Q: What does DFT (r2SCAN) give for Nb3V5O20 (space group #75)?
A: The total magnetic moment per atom is 0.00 μB/atom.

Task: estimate the DFT (r2SCAN) result for V5Re4S (space group #63).
Answer: total magnetic moment per atom 0.00 μB/atom

Task: estimate the DFT (r2SCAN) result for CsInSe (space group Cmcm).
Answer: total magnetic moment per atom 0.00 μB/atom

Task: estimate the DFT (r2SCAN) result for KLaF4 (space group Pnma).
Answer: total magnetic moment per atom 0.00 μB/atom